Simulation summary

We ran HSE06+D3(BJ) on Li substituting for Sb (site 2 of 3) in SbTe in P-3m1 (4.17% Li) and found that its calculated E_gap (HOMO-LUMO) is 0.000 eV.